## ordered Mg$_{0.5}$Zn$_{0.5}$AlSbTe in Pmn2$_{1}$
r2SCAN with the gap of HSE06, with independent particles results
highest principal refractive index at 633 nm: 3.15